First-principles data

α-cristobalite SiO2(101) with 4.9 single silanols per nm², band of the C-H stretch of CH2 bonded to C and N (the 2nd highest in wavenumber of 3 such; one mode per cell) at the reacting site after the step O-H* + SiMe3(NC4H8) → O-SiMe2(NC4H8)* + CH4, 1.6 nm² cell
functional: DFT-PBEsol
remark: not checked against measurements; the product may have lower forms
IR band intensity per simulation cell (electric field along the surface normal): 0.2 km/mol